crystal	case	theory	remark	binding energy Eb of the zinc 2p3/2 level with respect to the vacuum level of the surface without adsorbates (calibrated to one measured line) [eV]
wurtzite ZnO(101̄0) bearing 11.9 F per nm² after fluorination	surface Zn atom (bonded to 2 O and F, and to F of the adsorbate; 2.6 Å below the adsorbate-free surface's top heavy atom) beside reacted MoF6 (split into F5MoO (with O from the slab, on Zn) and F (on Zn)), coverage = 0.75/nm2	HSE06 ΔSCF on r²SCAN+rVV10 geometries	its lab check passed, but had no case like this; the surface is metastable, as it has a lower form; its calibration, in a metal, may not carry over; other products may be lower	1028.79